DFT results

[PBEsol] single Ir adatom on the Ru(10-10) surface: nearest-neighbor Ru distance at the lowest-energy site = 2.53 Å, adsorption height at the most stable site, measured from the clean surface's topmost atom = 1.46 Å, Bader partial charge at the energetically preferred site = -0.32 e, adatom local spin magnetic moment, magnitude, by Hirshfeld analysis at the energetically most favourable site = 0.00 μ_B